We ran r²SCAN on NiMg<sub>2</sub>Sc in Pmmm and found that its density is 3.24 g cm⁻³, its signed distance to the hull of all other phases (positive above) is 1 meV atom⁻¹, its cohesive energy of the solid is 3.26 eV/atom and its electronic DOS g(E<sub>F</sub>) is 0.47 per eV per atom.

When Ba<sub>3</sub>SiO in R-3c is calculated with r2SCAN+rVV10, the density is 5.00 g cm⁻³, the signed distance to the hull of all other phases (positive above) is -28 meV atom⁻¹ and the cohesive energy of the solid is 4.31 eV/atom.

We ran r2SCAN+rVV10 on Ag<sub>3</sub>SbSe<sub>2</sub>S<sub>2</sub> in C2 and found that its density is 5.70 g cm⁻³, its signed distance to the hull of all other phases (positive above) is 42 meV atom⁻¹ and its cohesive energy of the solid is 3.12 eV/atom.

We ran r2SCAN+rVV10 on Pt3Rh6Se16 in P2/m and found that its density is 8.19 g cm⁻³, its signed distance to the hull of all other phases (positive above) is 49 meV atom⁻¹, its cohesive energy of the solid is 4.31 eV/atom and its electronic DOS g(E<sub>F</sub>) is 0.39 per eV per atom.

We ran r2SCAN+rVV10 on wurtzite AlP in P63mc and found that its density is 2.35 g cm⁻³, its signed distance to the hull of all other phases (positive above) is -556 meV atom⁻¹ and its cohesive energy of the solid is 4.37 eV/atom. As measured, AlP (F-43m) has a cohesive energy of 198 kcal/mol. As measured, AlP (zincblende, F-43m) has a density of 2.42 g/cm³ (298 K).

When W<sub>3</sub>V<sub>2</sub>CrO<sub>17</sub> in P1 is calculated with r2SCAN+rVV10, the density is 5.52 g cm⁻³ and the cohesive energy of the solid is 6.03 eV/atom.

We ran r2SCAN+D4 on La<sub>6</sub>N<sub>2</sub>H<sub>4</sub>As<sub>5</sub> in P2<sub>1</sub>/c and found that its density is 5.48 g cm⁻³, its signed distance to the hull of all other phases (positive above) is 53 meV atom⁻¹ and its electronic DOS g(E<sub>F</sub>) is 0.21 per eV per atom.

When TiMn<sub>2</sub>Sr<sub>6</sub>Ge<sub>3</sub>O<sub>18</sub> in Pmmm is calculated with r²SCAN, the density is 5.92 g cm⁻³.